DFT results

HSE06 on r²SCAN geometries run on amorphous InGaZnO4 of low density (5.24 g/cm³), O atom (bonded to 3 In; 3.95 Å from the defect) at an O vacancy with one H 3.9 Å away (charge -1; as H on metal; the missing O was bonded to 2 In and 1 Ga; the metals nearest to the vacant site are In at 1.6 Å, In at 2.0 Å, In at 2.9 Å, In at 3.5 Å and Ga at 3.5 Å) (remark: such values missed their lab check; a learned potential made the glass; metals trap two of the electrons, and in HSE06 such forms are almost never as stable as charge +1) finished: quadrupole coupling C_Q of ¹⁷O = 3.79 MHz
ωB97X-D3(BJ) run on gaseous Rh(SiHF2)(CO)4 finished: dipole moment = 2.87 D
DD-r²SCAN run on α-quartz SiO2 (P3221), C on O's site next to interstitial K, net spin 1 μB at charge +2 and 2 μB at charge +1, in a metastable form at charge +1 (remark: it has rearranged away from the named sites) finished: mass-weighted displacement ΔQ between the charge states (+2/+1) = 9.11 amu^½ Å, largest displacement of an atom between the charge states (+2/+1) = 0.79 Å
rev-vdW-DF2 run on CH3CH2O adsorbed on Ru(0001) precovered with 1.3 hfac per nm², 1.59 nm² cell, hfac: hexafluoroacetylacetonate finished: shortest bond from adsorbate O to surface Ru = 2.14 Å, C-H bond length within the adsorbate = 1.10 Å, C-C bond length within the adsorbate = 1.51 Å, C-O bond length within the adsorbate = 1.45 Å
DFT-r2SCAN run on amorphous gallium zinc oxide with an atomic Ga:Zn ratio of 1:1, O atom (bonded to 2 Ga and 1 Zn; 3.20 Å from the defect) at interstitial H (charge -1; as a hydroxyl; nearest metals Zn at 2.3 Å, Zn at 2.4 Å, Ga at 2.6 Å, Zn at 2.9 Å and Ga at 2.9 Å) (remark: not checked against measurements; a learned potential made the glass; metals trap two of the electrons; includes a lasting rearrangement of the glass; without the cell's charged background, about 0.2 eV higher per unit of positive charge; with the core hole its sign may differ) finished: initial-state O 1s binding-energy shift (relative to its element's mean in the defect-free film) = 0.40 eV, initial-state O 1s binding-energy shift (relative to the same atom without the defect) = 0.25 eV
DFT-r2SCAN run on palladium silicide Pd2Si (P-62m), vacancy-mediated migration of Al, Pd-site substitutional–vacancy pair, vacancy also on the Pd site (remark: not checked against measurements; activation energies built on it missed their lab check) finished: migration barrier (within the (001) plane) = 1.04 eV, upper bound on the migration barrier (in all three dimensions) = 1.41 eV, top of the highest hop in which the guest moves (above the lowest guest-vacancy pair) = 0.37 eV
ωB97M-V/SMD//B3LYP-D4 run on aqueous oxidation of the Si-As bond of SiH2(OH)-AsH2 (a cluster model of arsenic-doped silicon) by H2O2 with HCl, 3 extra explicit H2O, preassociated etchant at 1 mol/L, multistep oxidation (remark: this method missed its lab check) finished: gas-phase electronic part of the Gibbs energy barrier at 25 °C = 38.6 kJ/mol, continuum solvation part of the Gibbs energy barrier at 25 °C = -0.9 kJ/mol, zero-point part of the Gibbs energy barrier at 25 °C = 1.6 kJ/mol, thermal enthalpy part of the Gibbs energy barrier at 25 °C = 0.6 kJ/mol, entropic (-TΔS) part of the Gibbs energy barrier at 25 °C = 49.2 kJ/mol
PBEsol on r²SCAN+rVV10 geometries run on wurtzite Al0.67Sc0.33N(0001) film sandwiched between Ti-terminated TiN(111) electrodes under short-circuit conditions, 8 cation planes thick, ordered alloy with zigzag chains of the rarer cation, rock-salt TiN strained to fit the film, single domain, with 1/3 F added for each outermost cation at its top interface, polarized toward the top interface (remark: not checked against measurements; the electrode is strained by up to 5.6%) finished: shift of the top interface's electron barrier from the stoichiometric interface's = -0.50 eV
DFT-r2SCAN run on amorphous-phase Ga2O3, Ga atom (bonded to 4 O; 3.87 Å from the defect) at an O vacancy holding one H (charge -1; as H on metal; the missing O was bonded to 3 Ga; nearest metals Ga at 1.7 Å, Ga at 1.7 Å, Ga at 2.0 Å, Ga at 3.3 Å and Ga at 3.3 Å) (remark: such values missed their lab check; a learned potential made the glass; metals trap two of the electrons; the sign means little, as η is near 1) finished: quadrupole coupling C_Q of ⁷¹Ga = -20.8 MHz, field-gradient asymmetry η = 0.92
DFT-r2SCAN run on O interstitial in amorphous In-Zn-O (In:Zn = 5:1), averaged over sites (remark: a learned potential made the glass; not checked against measurements, and a related check on crystals missed; the RPA puts such levels lower in energy) finished: transition level below conduction band (0/-2) = 0.37 eV
harmonic transition-state theory on r²SCAN+rVV10//rev-vdW-DF2 run on SiH3CH3* → SiH2CH3* + H* step on NiSi(111) with Ni/Si termination and a dmap precoverage of 1.9 nm⁻², 1.54 nm² cell, dmap: 1-dimethylamino-2-propoxide (remark: the same calculation in rev-vdW-DF2 missed its lab check on clean surfaces' barriers; an adsorbed state may be short-lived; the layer has a lower arrangement that the search missed; the saddle has no imaginary mode on a rigid slab; the barrier may be too low, as DFT didn't follow the whole path) finished: log10 of the forward rate constant in s⁻¹ (200 °C) = 12.8, log10 of the forward rate constant in s⁻¹ (300 °C) = 12.5, log10 of the forward rate constant in s⁻¹ (400 °C) = 12.2
r²SCAN molecular dynamics run on hydroxylated m-HfO2(-111) slab, 2.3 OH nm⁻² terminal and 2.3 OH nm⁻² bridging, after exchanging 3.1 OH per nm² for Cl, one impact of a neutral 25 eV Ar atom, normally incident, aim offset 0.1 Å from the highest Hf atom, line passing O (at the top) at 1.87 Å and Hf (1.0 Å below the top) at 0.10 Å, slab 0 K, depth origin at the host's highest atom, increasing downward, negative above (remark: the total energy wasn't well conserved; one trajectory, not a mean) finished: kinetic energy of the slab (at 36.8 fs) = 9.20 eV, kinetic energy of the slab (at 47 fs) = 11.46 eV, kinetic energy of the slab (at 56 fs) = 10.17 eV, kinetic energy of the slab (at 65 fs) = 8.95 eV, kinetic energy of the slab (at 74 fs) = 8.18 eV, kinetic energy of the slab (at 114.5 fs) = 4.69 eV